Calculated properties

Au2Ag3 (space group C2/m)
functional: EAM (force field)
average volume per atom: 16.8 Å3/atom